Calculated properties

According to rev-vdW-DF2//r²SCAN+rVV10, butanethiol adsorbed on amorphous SiO2 with 4.1 Si-CH3 per nm² (1.45 nm² cell) (remark: not checked against measurements; one patch of a glass that a learned potential made; the slab may have a lower form) has a molecular adsorption energy (negative if bound) of -0.56 eV.